Simulation summary

Q: What does DFT (PBE) give for a sheet of MoReS2Se2 (+1% biaxial strain in its plane)?
A: The calculated Eg is 0.00 eV.